DFT results

crystal & case & functional & remark & result \\
\hline
an O vacancy with added NH near the interface of amorphous Al2O3 on β-Ga2O3(-201) & 1.1 Å into the amorphous Al2O3 from interface 1 & HSE06 & one site in one model; the passivant doesn't stay bonded at the defect; includes a wider rearrangement of the stack; this method missed its lab check & ε(+3/0) − E_VBM(β-Ga2O3) 1.57 eV \\
an O vacancy near the interface of amorphous SiO2 on β-Ga2O3(-201) & 5.7 Å into the amorphous SiO2 from interface 1, at a site bonded to 2 Si & TASK & one site in one model; a metastable level in HSE06; the same calculation in HSE06 missed its lab check & ε(+1/0) − E_VBM(β-Ga2O3) 0.27 eV \\